First-principles data

| compound | space group | case | theory | remark | result |
|---|---|---|---|---|---|
| monoclinic Cs4IrS4 | C2/m, #12 | - | PBEsol+SOC | not the ground state | largest on-site spin moment 1.225 Bohr magnetons; maximum absolute local orbital moment 0.305 Bohr magnetons |
| trigonal TiMoTaO6 | P-31c, #163 | - | r2SCAN | - | largest on-site spin moment 2.412 Bohr magnetons |
| trigonal BaMoV2O8 | P-3m1, #164 | - | HSE06 | - | largest on-site spin moment 0.953 Bohr magnetons |
| Na2MnSnS4 | I-4 | - | LDA | - | largest on-site spin moment 3.864 Bohr magnetons |
| monoclinic GeCu3O4 | Pc, #7 | - | HSE06 | - | largest on-site spin moment 0.526 Bohr magnetons |
| CsGdO2 | P63/mmc | - | SOGGA | - | largest on-site spin moment 6.773 Bohr magnetons |
| rhombohedral RbFeF6 | R-3m, #166 | spins up-up-down | r2SCAN | - | largest on-site spin moment 2.466 Bohr magnetons; energy relative to the FM-initialized state -0.649 meV per Fe atom |
| tetragonal UAuP2 | I4/mmm, #139 | - | LDA (VWN) | doubtful | largest on-site spin moment 0.000 Bohr magnetons |
| MgAg2MnO4 | P2/m | -2.25% biaxial strain in the (001) plane | HSE12s | - | largest on-site spin moment 3.106 Bohr magnetons |
| rhombohedral NaFeSb2O6 | R3, #146 | on the lattice of NaFeBi2O6 | HSE06 | - | largest on-site spin moment 4.195 Bohr magnetons |
| hexagonal RbErS2 | P6_3/mmc, #194 | on the lattice of CsErS2 | HISS | - | largest on-site spin moment 2.998 Bohr magnetons |
| V2SSe3 | Pmm2 | on the lattice of Mo2SSe3 | HISS | - | largest on-site spin moment 1.681 Bohr magnetons |